formula & space group & functional & E_f [eV/atom] \\
\hline
CaSnSe₂ & P4/mmm & r2SCAN+rVV10 & -1.38 \\